Q: What does ωB97X-D3(BJ) give for gaseous Li(Me-amd)⁺ (doublet, cation of: (N,N'-dimethylacetamidinato)lithium)?
A: The Hirshfeld charge on the Li atom is 0.61 e, the Hirshfeld charge on the N,N'-dimethylacetamidinato ligand is 0.38 e, the Hirshfeld spin population on the Li atom is 0.01 and the Hirshfeld spin population on the N,N'-dimethylacetamidinato ligand is 0.99.